half-Heusler ZrIrSb
functional: DD-r2SCANH with spin-orbit coupling
excess of the least direct gap over the band gap by DD-r2SCANH: 0.46 eV

CaMgAsH (No. 156)
functional: DD-r2SCANH with spin-orbit coupling
excess of the least direct gap over the band gap by DD-r2SCANH: 0.88 eV